| crystal | space group | case | theory | remark | result |
|---|---|---|---|---|---|
| SiH₃SiHSiH₃ adsorbed on (100)-oriented, Co/Si-terminated CoSi after prior adsorption of 8.5 Cl atoms per nm² | - | 1.17 nm² surface supercell | optB88-vdW//rev-vdW-DF2 | the same calculation in rev-vdW-DF2 missed its lab check on clean surfaces; the surface itself rearranges; the layer rearranges into a higher form than its reference, and a lower one may exist | E_f (vs. SiH₄(g), H₂(g)) 0.50 eV; change in adsorption energy relative to the clean surface (positive = weaker binding) 3.57 eV |
| CH₃CH₂OH* → CH₂CH₂OH* + H*, Ir(111), 2.5 Me-amd nm⁻² precoverage | - | 1.61 nm² cell, Me-amd: N,N'-dimethylacetamidinate | r2SCAN+rVV10//rev-vdW-DF2 | the same calculation in rev-vdW-DF2 missed its lab check on clean surfaces' barriers | barrier height from the adsorbed reactant to the transition state 0.95 eV; reverse activation barrier from the separately adsorbed products 1.01 eV |
| individual F atom on an uncovered NiAl(110) substrate | - | - | RPBE | the same calculation in r2SCAN+rVV10 missed its lab check on barriers | hopping diffusion barrier E_hop along the lowest-barrier direction 0.174 eV; adatom migration barrier for hopping in the second most favourable direction 1.133 eV |
| cubic diamond (carbon) | - | As–H defect pair (As(C)–Hᵢ), total magnetic moment 1 μB for q = +1 and 0 μB for q = 0, metastable configuration at q = +1 | HISS | the pair isn't bound at some charges; such values missed their lab check | free-to-bound emission linewidth at 0 K (electron capture in charge state +1) 0.45 eV; spectral width of the emission at T = 0 K (h⁺ capture, initial q = 0) 0.39 eV |
| the second transition state in the aqueous oxidation of the Si-Ge bond of Si(OH)3-Ge(SiH3)3 (a cluster model of SiGe) by peracetic acid | - | 3 further explicit waters, etchant at 1 mol/L, multistep oxidation; at this point: Ge-O forms, Si-Ge breaks and O-O breaks | ωB97M-V/SMD//B3LYP-D4 | - | WBI of the Si–Ge bond to the leaving group 0.68; charge of the central Si in Knizia's intrinsic atomic orbital scheme 1.62 e; leaving Ge atom charge (IAO) -0.34 e |
| amorphous In-Ga-Zn oxide (In:Ga:Zn = 3:1:1) | - | Ga atom (bonded to 4 O at 1.82 to 1.88 Å), defect-free, quenched sample 6 | r2SCAN with semicore states | such values missed their lab check; a learned potential made the glass | C_Q(⁷¹Ga) -12.1 MHz |
| hexagonal lanthanum sesquioxide | - | O-site C (C(O)), total magnetic moment 1 μB for q = +3 and 2 μB for q = +2, metastable configuration at q = +2 | HSE06 | one charge is never the lowest (negative U); a lower electronic state was found; the host also self-traps holes; such energies were too low in their lab check | vertical optical emission energy, defect to valence band, charge +2 before capture 2.91 eV; vertical absorption energy for exciting a valence band electron to the defect at charge +3 5.14 eV |
| the reaction PtO(MeCp)* → PtO* + (MeCp)* on Pt(111) | - | - | optB88-vdW//rev-vdW-DF2 | this method puts whole depositions too far uphill; an adsorbate's ring lies on the surface, and has nearly left its metal | reaction energy E_rxn, non-interacting separate adsorbates -0.22 eV |
| amorphous In-Ga-Zn oxide (In:Ga:Zn = 1:4:1) | - | Ga atom (neighbours O at 1.87, 1.88, 1.91, 1.94 and 2.30 Å; nearest metal Zn at 2.98 Å; 2.84 Å from the defect) at interstitial H (charge +1; as a hydroxyl; nearest metals Ga at 2.3 Å, In at 2.5 Å, In at 2.5 Å, Ga at 2.6 Å and Ga at 2.8 Å) | HSE06 on r2SCAN geometries | such values missed their lab check; a learned potential made the glass | C_Q(⁷¹Ga) -18.9 MHz; ηQ 0.35 |
| wurtzite gallium mononitride | P6₃mc | Sn–vacancy defect pair (Sn(Ga)–V(Ga)), lowest-energy configuration for each charge state | r2SCAN | not checked against measurements | transition level ε(−/2−) measured from the VBM 1.50 eV; pressure coefficient of ε(-1/-2) − EV 5 meV/GPa; pressure coefficient of the depth of the (-1/-2) charge transition level below the conduction band edge 31 meV/GPa |
| a-InZnO (In:Zn = 1:3) | - | O atom (bonded to 1 In and 3 Zn; 2.93 Å from the defect) at an O vacancy holding two H (charge +2; as one H on metal and a hydroxyl; the missing O was bonded to 4 Zn; nearest metals Zn at 1.9 Å, Zn at 1.9 Å, Zn at 2.1 Å, Zn at 3.2 Å and Zn at 3.4 Å) | r2SCAN | such values missed their lab check; a learned potential made the glass; the sign means little, as η is near 1 | ¹⁷O NMR quadrupolar coupling parameter C_Q 2.20 MHz; ηQ 0.93 |
| gaseous BMe3(thf) | - | name: trimethyl(tetrahydrofuran)boron | binary-encounter-Bethe (BEB) theory on Hartree-Fock orbitals with an ωB97M-V threshold | not checked against measurements | total electron ionization cross section at 70 eV 22.1 Å²; total electron ionization cross section at 100 eV 21.7 Å²; total electron ionization cross section at 200 eV 17.3 Å²; total electron ionization cross section at 500 eV 10.2 Å²; total electron ionization cross section at 1000 eV 6.18 Å² |
| (111) facet of Y₂O₃ in the bixbyite structure, hydroxylated to 3.1 bridging OH per nm² | - | Ti atom (in Cl3Ti; bonded to 3 Cl, and to 2 O of the surface) of the adsorbed product of the step O-H* + TiCl4 → O-TiCl3* + HCl, adsorption density 0.52 nm⁻² | HSE06 ΔSCF on r2SCAN+rVV10 geometries | its lab check passed, but had no case like this; its calibration, in a metal, may not carry over; the product may have lower forms; less sure, as electrons probably drifted into a level that the hole pulls down; less sure for a transition metal in a compound | EB(Ti 2p3/2) (adsorbate-free surface E_vac = 0, calibrated to one experimental line) 460.88 eV |
| clean (1̄11)-oriented monoclinic ZrO₂ surface | - | C atom (in C12H10Co2O6; bonded to O and Co; one of 5 alike) of reacted dicobalt hexacarbonyl tert-butylacetylene (rearranged), adsorption density 0.75 nm⁻² | r2SCAN ΔSCF on r2SCAN+rVV10 geometries | its lab check passed, but had no case like this; other products may be lower; less sure, as electrons probably drifted into a level that the hole pulls down | EB(C 1s) (adsorbate-free surface E_vac = 0, calibrated to one experimental line) 292.94 eV |
| polar orthorhombic (Pca2_1) HfO₂, Ca on 3.12% of cation sites, compensating O vacancies on 1.56% of O sites, uncompensated O vacancies on 3.12% of O sites | - | 0 GPa, Hf₃₁CaO₆₁ quasirandom supercell, single configuration, single domain, 1-axis on the long axis, 3-axis on the polarization vector as defined from cubic fluorite | r2SCAN | not checked against measurements | piezo coefficient d33 -2.1 pm/V; piezo coefficient d31 -2.8 pm/V; piezo coefficient d32 -1.7 pm/V; piezo coefficient d15 -3.1 pm/V; piezo coefficient d24 6.2 pm/V; effective piezoelectric coefficient d33,f of a clamped film along c -3.51 pm/V |
| Al(CH₃)₃(ads) → Al(CH₃)₂(ads) + CH₃(ads) on Al₃Ta(110) (Al termination, I precoverage 5.7 nm⁻²) | - | 1.4 nm² surface supercell | RPBE//rev-vdW-DF2 | this method puts whole depositions too far uphill; the layer rearranges into a higher form than its reference, and a lower one may exist; it may split as it lands; an adsorbed state may be short-lived | reaction energy E_rxn, non-interacting separate adsorbates -0.38 eV |